Simulation summary

Crystal & Symmetry & Method & Colour CIELAB (L*) & Colour CIELAB (a*) & Colour CIELAB (b*) & Colour CIELAB (C*) \\
\hline
Ba2ScO4 & I4/mmm & r²SCAN & 35 & 35 & 10 & 36 \\
YMg11Pt & C2/m & r²SCAN & 87 & 1 & -2 & 2 \\
tetragonal CuMnHf2 & P4/mmm, no. 123 & r²SCAN & 74 & -3 & 8 & 8 \\
hexagonal Al3RuSc3Ge2 & P-62m, no. 189 & r²SCAN & 74 & 4 & -5 & 7 \\
Y2Ge3 & P4/mbm & r²SCAN & 78 & 4 & 3 & 5 \\
hexagonal Pb3CuY5 & P63/mcm, no. 193 & r²SCAN & 75 & 0.00 & -1 & 1 \\
tetragonal SnAu2BaSb & I-4m2, no. 119 & r2SCAN+rVV10 & 77 & 9 & 11 & 14 \\
orthorhombic GaCuPtNi & Pmmm, no. 47 & r²SCAN & 82 & 2 & 3 & 4 \\
Y6BiAs3P2 & C2/m & r2SCAN+rVV10 & 66 & 1 & 0.00 & 1 \\
RhBi3 & Im-3 & r2SCAN+rVV10 & 82 & 1 & 1 & 1 \\
Zr2Pt2Zn & P4/mbm & r²SCAN & 77 & -3 & 3 & 4 \\
orthorhombic CuPt2Sr2 & Immm, no. 71 & r²SCAN & 71 & -1 & 3 & 3 \\
rhombohedral AlPt6Sr2P & R-3m, no. 166 & r²SCAN & 77 & -1 & 2 & 3 \\
tetragonal FeTa3 & P4/mmm, no. 123 & r²SCAN & 80 & 2 & 4 & 5 \\
monoclinic Zr2Hf2C3 & C2/m, no. 12 & r²SCAN & 70 & 0.00 & 2 & 2 \\
orthorhombic Ga5ZnSr2 & Cmcm, no. 63 & r²SCAN & 80 & -1 & -1 & 1 \\
Sr2YScS4 & P2/m & r²SCAN & 43 & 31 & 26 & 40 \\
monoclinic YbH2P2O7 & C2/c, no. 15 & r²SCAN & 37 & -5 & 5 & 7 \\
rhombohedral Pt6Ba2SiB & R-3m, no. 166 & r²SCAN & 76 & -2 & 2 & 2 \\
monoclinic CrCl2F4 & C2/m, no. 12 & r2SCAN+rVV10 & 49 & 24 & 11 & 27 \\
Ni20Ga3B6 & Fm-3m & r²SCAN & 79 & 2 & 10 & 10 \\
Ti2VAl & Cmcm & r²SCAN & 78 & 2 & -1 & 2 \\
monoclinic GaHf2Si & P21/m, no. 11 & r²SCAN & 75 & -1 & 1 & 2 \\
tetragonal In2ZnMg9 & P4/mmm, no. 123 & r²SCAN & 93 & 3 & 0.00 & 3 \\